Computed values

Ru3PtAl4 [R-3m] (-1.5% biaxial strain in the (0001) plane) was studied in r²SCAN, where its lattice parameter a equals 4.164 angstrom, its c-axis lattice parameter equals 20.97 angstrom, its density ρ equals 9.588 g/cc, its average distance from each atom to its closest neighbor equals 2.533 angstrom, its minimum distance from Ru to its nearest neighbors equals 2.519 angstrom and its largest Ru–ligand distance in the first coordination shell equals 3.004 angstrom.